Within r2SCAN with HSE06's shift, melt-quenched amorphous Se$_{0.5}$Sb$_{0.22}$Sn$_{0.15}$Ge$_{0.13}$ (remark: a learned potential made the glass) is found to have a refractive index at 1550 nm of 4.110.
melt-quenched amorphous Te$_{0.65}$As$_{0.26}$Ge$_{0.09}$ was studied in r2SCAN with HSE06's shift (remark: a learned potential made the glass), where its refractive index at 1550 nm equals 4.386.
melt-quenched amorphous S$_{0.65}$Ge$_{0.35}$ was studied in r2SCAN with HSE06's shift (remark: a learned potential made the glass), where its refractive index at 1550 nm equals 2.127.
Within r2SCAN with HSE06's shift, melt-quenched amorphous S$_{0.44}$Se$_{0.29}$Ge$_{0.16}$Te$_{0.11}$ (remark: a learned potential made the glass) is found to have a refractive index at 1550 nm of 2.405.
melt-quenched amorphous Ge$_{0.37}$S$_{0.3}$Ga$_{0.2}$Te$_{0.13}$ was studied in r2SCAN with HSE06's shift (remark: a learned potential made the glass), where its refractive index at 1550 nm equals 3.553.
melt-quenched amorphous Te$_{0.73}$Ga$_{0.22}$In$_{0.05}$ was studied in r2SCAN with HSE06's shift (remark: a learned potential made the glass), where its refractive index at 1550 nm equals 3.970.
melt-quenched amorphous Te$_{0.39}$Ga$_{0.28}$Sb$_{0.27}$Se$_{0.06}$ was studied in r2SCAN with HSE06's shift (remark: a learned potential made the glass), where its refractive index at 1550 nm equals 4.274.
melt-quenched amorphous Se$_{0.5}$Te$_{0.26}$Ge$_{0.24}$ was studied in r2SCAN with HSE06's shift (remark: a learned potential made the glass), where its refractive index at 1550 nm equals 2.802.
amorphous Sb41As27Te32 was studied in r2SCAN with HSE06's shift (remark: a learned potential made the glass), where its refractive index at 1550 nm equals 5.629.
melt-quenched amorphous Te$_{0.52}$S$_{0.26}$Sn$_{0.12}$Ga$_{0.1}$ was studied in r2SCAN with HSE06's shift (remark: a learned potential made the glass), where its refractive index at 1550 nm equals 4.156.
Within r2SCAN with HSE06's shift, melt-quenched amorphous Ge$_{0.4}$Te$_{0.33}$As$_{0.27}$ (remark: a learned potential made the glass) is found to have a refractive index at 1550 nm of 4.361.
melt-quenched amorphous Ge$_{0.43}$Te$_{0.38}$Se$_{0.19}$ was studied in r2SCAN with HSE06's shift (remark: a learned potential made the glass), where its refractive index at 1550 nm equals 4.071.
amorphous Sb19Ge18Te63 was studied in r2SCAN with HSE06's shift (remark: a learned potential made the glass), where its refractive index at 1550 nm equals 4.773.